LiCuSiS3 (#1) (1/1 superlattice) was studied in GGA-PBEsol, where its Li–neighbour distance averaged over the 4 closest atoms equals 2.359 Å.